First-principles data

Within CCSD(T)//PBE0-D3(BJ), the gas-phase reaction In(iPr)Cl2 → InCl2 + iPr (remark: not checked against measurements) is found to have a BDE_298 of 234.4 kJ/mol.

Within CCSD(T)//ωB97X-D3(BJ), the gas-phase dissociative ionization e⁻ + B(CF3)Cl2 → BCl2 + CF3⁺ + 2 e⁻ (remark: not checked against measurements) is found to have a thermodynamic threshold (T = 0 K) of 13.35 eV.

Within transition-state theory on PBEsol, an isolated platinum adatom at an A step on Pt(111) (remark: the same calculation in r2SCAN+rVV10 missed its lab check on barriers; the prefactor is assumed, and may be tenfold off) is found to have a per-path rate constant for interlayer exchange down the step at 25 °C of 2.3e+06 s⁻¹, a per-path rate constant for interlayer exchange down the step at 100 °C of 3.6e+07 s⁻¹, a per-path rate constant for interlayer exchange down the step at 250 °C of 8.1e+08 s⁻¹ and a per-path rate constant for interlayer exchange down the step at 400 °C of 4.5e+09 s⁻¹.

Within HSE06, O substituting for As (O(As)) in zinc-blende GaAs (lowest-energy configuration for each charge state) is found to have a lowest eigenvalue of the elastic dipole tensor in charge state +1, with the Fermi level at the VBM (positive for lattice expansion) of -9.9 eV, a middle eigenvalue of the elastic dipole tensor, charge state +1, E_F at the valence band maximum (positive for lattice expansion) of -9.9 eV and a P_max(q = +1, E_F = E_VBM), largest eigenvalue of the elastic dipole tensor (positive = expansion) of 1.5 eV.

Within optB88-vdW//rev-vdW-DF2, the reaction SiH3N(C(CH3)(NCH(CH3)2))(CH(CH3)2)* → SiH2N(C(CH3)(NCH(CH3)2))(CH(CH3)2)* + H* on Ni-terminated δ-Ni2Si(100) (axes b < a < c) (remark: the same calculation in rev-vdW-DF2 missed its lab check; it probably has a faster way to split; the top lies below the separated reactants or products) is found to have an activation energy from the adsorbed reactant of -0.03 eV and a transition-state energy referenced to the vapour-phase reactant of -2.77 eV.

The reaction O-[C6H12BO2]* + MoO2Cl2 → O-MoOCl2(O[C6H12BO2])* at a full inhibitor layer of pinacolborane (bound by HBpin + H* → BC6H12O2* + H2; 2.8 per nm²), less one molecule per cell, on amorphous SiO₂ with 4.1×10¹⁴ OH/cm² (1.45 nm² surface unit cell) was studied in r2SCAN+rVV10 (remark: one patch of a glass that a learned potential made; the slab has a lower form), where its min of the two reacting B-O distances at the TS equals 1.47 angstrom, its longer of the two reacting B-O distances at the TS equals 1.86 angstrom and its Mo–O distance between the reacting atoms in the transition state equals 2.11 angstrom.

Within r2SCAN ΔSCF on r2SCAN+rVV10 geometries, a surface Ti atom (bonded to 5 N and H, and to C of the adsorbate; 0.1 Å below the adsorbate-free surface's top heavy atom) beside intact adsorbed GaEt3 on bare TiN(100) surface (surface coverage 0.86 nm⁻²) (remark: its lab check passed, but had no case like this; its calibration, in a metal, may not carry over) is found to have a Ti 2p3/2 binding energy (referenced to the Fermi level, calibrated to one measured line) of 454.80 eV.

Within ωB97M-V//ωB97X-D3(BJ), the dissociation of gaseous AsO₂(OH) into AsO₂ and OH (remark: not checked against measurements) is found to have a ΔE_diss(0 K) of 3.14 eV.

the gas-phase silylation Ti(N(CH3)2)3Cp + SiH4 → Ti(N(CH3)2)3(SiH3) + CpH was studied in transition-state theory with Eckart tunneling on ωB97M-V//ωB97X-D3(BJ) (remark: not checked against measurements), where its log10 of the high-pressure-limit rate constant (cm³ molecule⁻¹ s⁻¹) at 100 °C equals -48.1, its log10 of the high-pressure-limit rate constant (cm³ molecule⁻¹ s⁻¹) at 200 °C equals -40.8, its log10 of the high-pressure-limit rate constant (cm³ molecule⁻¹ s⁻¹) at 300 °C equals -36.0 and its log10 of the high-pressure-limit rate constant (cm³ molecule⁻¹ s⁻¹) at 400 °C equals -32.6.

Within r2SCAN+rVV10, zinc blende AlN with Ca on 12.5% of the cation sites and Si on 12.5% of the cation sites (stress-free, one quasi-random Al36Ca6Si6N48 cell) (remark: not checked against measurements) is found to have a unit-cell edge length a of 4.440 angstrom.

the gas-phase reaction SiCl3(CH2CH2CH3) + Si(OCH3)(OSiH3)3 → SiCl2(OCH3)(CH2CH2CH3) + SiCl(OSiH3)3 (second reactant: a molecular model of a methoxy group; surface modeled: silica) was studied in CCSD(T)//ωB97X-D3(BJ) (remark: not checked against measurements), where its H(products) − H(reactants) at 298 K equals -5.6 kJ/mol.

Within scalar-relativistic r2SCAN, the isolated neutral Mn–Cd diatomic system (lowest electronic state identified) is found to have an E_HOMO at R = 0.7 Å of -4.10 eV, an E_HOMO at R = 0.8 Å of -4.14 eV, an E_HOMO at R = 0.9 Å of -4.34 eV, an E_HOMO at R = 1 Å of -4.68 eV, an E_HOMO at R = 1.1 Å of -4.52 eV and an E_HOMO at R = 1.2 Å of -4.12 eV.